Formula & Space group & Functional & Average of the 10 shortest interatomic distances from the Ge site [angstrom] \\
\hline
Ge$_{2}$PdNiSi$_{4}$ & Pm & GGA-PBE & 2.995 \\